reaction Ni(EtCp)2(g) + 37/2 O2(g) → Ni(s) + 14 CO2(g) + 9 H2O(g) | ωB97M(2) with measured sublimation enthalpies (remark: the same calculation in ωB97M-V missed its lab check) | reaction enthalpy at 298 K -79.59 eV
reaction 5/3 AlH3(N(CH3)3)(g) + WBr5(g) → W(s) + 5/3 AlBr3(g) + 5/3 N(CH3)3(g) + 5/2 H2(g) | CCSD(T) with measured sublimation enthalpies | reaction enthalpy at 298 K -4.83 eV
the reaction Sc(Me-amd)3(g) + SiH2Cl2(g) → ScSi(s) + 3 CH3NC(CH3)NCH2(g) + 3/2 H2(g) + 2 HCl(g), Me-amd: N,N'-dimethylacetamidinate | ωB97M-V with measured sublimation enthalpies and rev-vdW-DF2's formation energy of the solid (remark: this method missed its lab check) | reaction enthalpy at 298 K 7.93 eV
balanced reaction 8 Ti(CH3)Cl3 + 2 SiH4 → TiSi2 + 3 TiCl4 + 4 TiCl3 + 8 CH4 (solid TiSi2, all other species gaseous) | ωB97M(2) with measured sublimation enthalpies and rev-vdW-DF2's formation energy of the solid (remark: the same calculation in ωB97M-V missed its lab check) | reaction enthalpy at 298 K -4.82 eV
the reaction Cu(P(CH3)3)Cp(g) + 1/3 NH3(g) → Cu(s) + CpH(g) + P(CH3)3(g) + 1/6 N2(g) | ωB97M-V with measured sublimation enthalpies (remark: this method missed its lab check) | reaction enthalpy at 298 K -0.05 eV
the reaction Ir(CH2CHCH2)(CO)3(g) + 1/3 NH3(g) → Ir(s) + 3/2 C2H2(g) + 3 CO(g) + 3/2 H2(g) + 1/6 N2(g) | CCSD(T) with measured sublimation enthalpies | reaction enthalpy at 298 K 4.30 eV
reaction MoO2Br2(g) + 5 SiH2I2(g) → MoSi2(s) + SiBr2(g) + 2 SiO(g) + 5/2 H2(g) + 5 HI(g) + 5 I(g) | ωB97M(2) with measured sublimation enthalpies and rev-vdW-DF2's formation energy of the solid (remark: the same calculation in ωB97M-V missed its lab check) | reaction enthalpy at 298 K 12.74 eV